Relaxed structures from a DFT study of the etch step (*Si)2SiI2 → the surface without it + SiI2(g) (SiI2 leaving; once the site has reacted with 1 HI) on Si(111), with one H on each top Si atom

They can include metastable forms, forms that only their symmetry keeps from distorting, and reference structures, such as a clean host or a free molecule. Many lattices were held, and may come from another functional. Learned potentials proposed many of the starting structures, and made any amorphous part.

A slab (18 H, 2 I and 54 Si atoms), relaxed in r2SCAN+rVV10 with the first 27 atoms held:
74
Lattice="11.531 0 0 -5.7655 9.9861 0 0 0 25" pbc="T T F"
H 1.922 1.11 6
H 5.765 1.11 6
H 9.609 1.11 6
H 0 4.438 6
H 3.844 4.438 6
H 7.687 4.438 6
H -1.922 7.767 6
H 1.922 7.767 6
H 5.766 7.767 6
Si 1.922 1.11 7.496
Si 5.765 1.11 7.496
Si 9.609 1.11 7.496
Si 0 4.438 7.496
Si 3.844 4.438 7.496
Si 7.687 4.438 7.496
Si -1.922 7.767 7.496
Si 1.922 7.767 7.496
Si 5.766 7.767 7.496
Si 0 0 8.28
Si 3.844 0 8.28
Si 7.687 0 8.28
Si -1.922 3.329 8.28
Si 1.922 3.329 8.28
Si 5.766 3.329 8.28
Si -3.844 6.657 8.28
Si 0 6.657 8.28
Si 3.844 6.657 8.28
Si 3.864 0.008 10.632
Si 7.693 0.001 10.626
Si 1.902 3.311 10.606
Si 5.751 3.336 10.642
Si 9.599 3.325 10.625
Si 3.838 6.643 10.639
Si 0.015 6.657 10.623
Si 7.674 6.657 10.64
Si 5.765 9.982 10.623
Si -0.017 2.208 11.416
Si 3.82 2.241 11.429
Si 7.674 2.221 11.415
Si 1.928 5.507 11.42
Si -1.911 5.556 11.373
Si -3.825 8.891 11.392
Si 0.018 8.872 11.422
Si 3.847 8.866 11.404
Si 5.749 5.545 11.484
Si 2.048 5.295 13.749
Si -1.835 5.585 13.697
Si 3.863 8.84 13.747
Si -3.743 8.959 13.724
Si -0.069 2.176 13.769
Si 7.657 2.239 13.764
Si 3.711 2.446 13.764
Si 0.074 8.881 13.769
Si 5.951 5.681 13.864
Si 9.54 1.065 14.528
Si 1.913 1.178 14.525
Si 5.678 1.215 14.505
Si 0.024 4.4 14.491
Si 7.835 4.451 14.52
Si 2.024 7.596 14.504
Si -1.858 7.79 14.505
Si 5.87 7.917 14.53
H 4.825 5.062 14.704
H 1.915 1.105 16.016
H 5.69 1.132 15.997
H 9.554 1.065 16.022
H 7.952 4.428 16.006
H -0.085 4.451 15.978
H 2.014 7.638 15.998
H -1.895 7.759 15.999
H 5.859 7.99 16.018
Si 5.012 4.076 16.628
I 2.656 4.331 17.432
I 6.155 5.719 18.147
